Calculated properties

When chalcopyrite CdSnAs2 (ε_biax = -0.5% in the (100) plane) is calculated with hybrid DFT (HSE06), the calculated min. direct gap is 0.290 eV, the E_strain is 0.375 meV/atom and the half-trace of the in-plane stress tensor (compression negative) is -0.380 GPa. In experiments on unstrained CdSnAs2 (chalcopyrite, I-42d), the band gap is 0.26 eV (0 K).